DFT results

* β-Si3N4(0001) with 6.0 NH2 and 6.0 NH per nm², surface N atom (bonded to H and Si, and to Ru of the adsorbate; accepting an H bond from N; level with the adsorbate-free surface's top heavy atom) beside the adsorbed product of the step N-H* + Ru(EtCp)2 → N-Ru(EtCp)* + EtCpH, coverage 0.67 per nm²: r2SCAN on r2SCAN+rVV10 geometries (remark: the product may have lower forms) Bader effective charge of nitrogen in the ground state -1.60 e, net Bader charge of the core-ionized nitrogen atom, core-hole charge included -1.39 e
* bare AlN(10-10), N atom (bonded to 2 C and Si) of intact adsorbed SiH(NMe2)3, coverage 1.08 per nm²: r2SCAN on r2SCAN+rVV10 geometries (remark: at best metastable, as a reacted form is lower) Bader effective charge of nitrogen in the ground state -1.57 e, net Bader charge of the core-ionized nitrogen atom, core-hole charge included -1.34 e, change in adsorbate Bader electron population from the ground state to the core-hole state (overestimates electron transfer) 0.15
* α-cristobalite SiO2(101) surface with 4.9 single silanol groups per nm², N atom (in C6H19AlN3; bonded to 2 C and Al; accepting an H bond from O) of reacted Al(NMe2)3 (turned into C6H19AlN3 (with H from the slab, on O)), at a coverage of 0.61/nm²: r2SCAN on r2SCAN+rVV10 geometries (remark: other products may be lower) Bader effective charge of nitrogen in the ground state -1.46 e, net Bader charge of the core-ionized nitrogen atom, core-hole charge included -1.28 e, change in adsorbate Bader electron population from the ground state to the core-hole state (overestimates electron transfer) 0.13
* gallium(III) nitride, As–As complex (As(N)–As(N)), charge +2, atom: N with 4 Ga at 1.91 to 1.98 Å, 3.5 Å from the defect: r2SCAN ground-state partial charge on nitrogen from Bader analysis -1.58 e, defect-induced change in the Bader charge on nitrogen 0.03 e
* monoclinic hafnium dioxide, N–S complex (N(O)–S(O)), charge -1, on the O site with 3 Hf at 2.04 to 2.14 Å and the O site with 4 Hf at 2.14 to 2.25 Å, atom: N with 4 Hf at 2.11 to 2.19 Å and 4 O at 2.55 to 2.71 Å, part of the defect: r2SCAN ground-state partial charge on nitrogen from Bader analysis -1.69 e